{"compound": "CaFeMoSb2(PO4)6", "space_group": "R3", "method": "r2SCAN+U", "volume [Å³ per atom]": 13}